the Fe3Ba4Se10 (011) surface [No. 14] (top layer Ba, then Se) was studied in r²SCAN+rVV10, where its E_surf equals 0.5 J m⁻². the Cu4TlSe3 (100) surface [No. 123] (top layer a half layer of Cu2Se2, then TlCu2Se) was studied in r²SCAN, where its E_surf equals 0.3 J m⁻². Within r²SCAN, the Al2Co3B2 (110) surface [No. 65] (top layer a half layer of Co, then Co and B) is found to have an E_surf of 2.6 J m⁻². Within r²SCAN, the Sc3N2 (10-11) surface [No. 164] (top layer Sc, then N) is found to have an E_surf of 1.6 J m⁻². the IrP3O9 (010) surface [No. 2] (top layer a half layer of O, then a half layer of Ir, a half layer of O and O) was studied in r²SCAN, where its E_surf equals 1.2 J m⁻². Within r²SCAN+rVV10, the Bi6LaCa (112) surface [No. 123] (top layer Bi6LaCa, then Bi6LaCa) is found to have an E_surf of 0.6 J m⁻². the BiGaNi2Zr2 (001) surface [No. 122] (top layer a half layer of Ni, then Zr) was studied in r²SCAN, where its E_surf equals 1.9 J m⁻². the Al4ZnBa3 (010) surface [No. 59] (top layer Ba, then Al) was studied in r²SCAN, where its E_surf equals 0.5 J m⁻². the La5Si3O13 (10-10) surface [No. 176] (top layer a half layer of O, then La) was studied in r²SCAN, where its E_surf equals 0.6 J m⁻². The (100) surface of BaIrZnGa2 [P4/mmm] (ending in half a plane of BaGa over IrZnGa) was studied in r²SCAN, where its E_surf equals 0.9 J m⁻². Within r²SCAN, the V2P5O16 (010) surface [No. 13] (top layer 2 O, then 2 O) is found to have an E_surf of 1.1 J m⁻². Within r²SCAN, the V2CuBaO7 (100) surface [No. 62] (top layer O, then O and V) is found to have an E_surf of 0.5 J m⁻². Within r²SCAN+rVV10, the 2H-NbSe2 (0001) surface (top layer Se, then Nb) is found to have an E_surf of 0.2 J m⁻². the rutile CrO2 (301) surface [No. 136] (top layer O, then Cr) was studied in r²SCAN, where its E_surf equals 1.1 J m⁻². Within r²SCAN+rVV10, the (111) surface of Ba3P2 [Ia-3] (ending in 3 Ba over 3 Ba and 3 Ba) is found to have an E_surf of 0.5 J m⁻². the InCa2LiGe2 (100) surface [No. 62] (top layer Li (out of LiCa), then Ca (out of LiCa) and CaIn) was studied in r²SCAN, where its E_surf equals 0.9 J m⁻². Within r²SCAN+U, the NiMg2O4 (110) surface [No. 74] (top layer a half layer of Mg, then MgNiO4) is found to have an E_surf of 1.1 J m⁻². Within r²SCAN, the (100) surface of Gd2Si2O7 [Pnma] (ending in 2 O over Si) is found to have an E_surf of 1.0 J m⁻². the VNa5O5 (111) surface [No. 57] (top layer a half layer of Na4O2, then 2 Na) was studied in r²SCAN, where its E_surf equals 0.5 J m⁻². the Co2FeB (110) surface [No. 62] (top layer CoB, then FeCo) was studied in r²SCAN, where its E_surf equals 2.5 J m⁻². Within r²SCAN, the trigonal ZrLi2F6 (10-10) surface (top layer LiF2, then ZrF2) is found to have an E_surf of 0.4 J m⁻². the Co2LaAs2 (101) surface [No. 139] (top layer a half layer of La, then Co) was studied in r²SCAN, where its E_surf equals 1.4 J m⁻². The (001) surface of AgMnS2 [C2/m] (ending in half a plane of Ag over S) was studied in r²SCAN, where its E_surf equals 0.9 J m⁻². Within r²SCAN, the L12 Pd3Ti (100) surface [No. 221] (top layer a half layer of Pd, then TiPd) is found to have an E_surf of 2.1 J m⁻². the InSe (110) surface [No. 139] (top layer InSe, then InSe) was studied in r²SCAN, where its E_surf equals 0.2 J m⁻². Within r²SCAN, the CuSrF6 (10-10) surface [No. 166] (top layer F, then 2 F and SrCu) is found to have an E_surf of 0.3 J m⁻². Within r²SCAN, the Cu2BaF8 (20-1) surface [No. 5] (top layer F, then F and Cu) is found to have an E_surf of 0.3 J m⁻². the Al3Ni2Ce (10-11) surface [No. 191] (top layer a half layer of Al, then Ni) was studied in r²SCAN, where its E_surf equals 1.8 J m⁻². the SnSCNF (010) surface [No. 62] (top layer a half layer of SnSCNF, then SnSCNF) was studied in r²SCAN+rVV10, where its E_surf equals 0.2 J m⁻². the rhombohedral BaCN2 (41-50) surface (top layer N, then BaC (out of BaCN), a half layer of N, Ba, C, N (out of BaCN), BaC and N) was studied in r²SCAN, where its E_surf equals 0.2 J m⁻². the GaBaN (20-1) surface [No. 12] (top layer Ba, then Ga) was studied in r²SCAN, where its E_surf equals 0.9 J m⁻². the D019 Al3La (10-11) surface (top layer 2 Al, then La) was studied in r²SCAN, where its E_surf equals 1.2 J m⁻².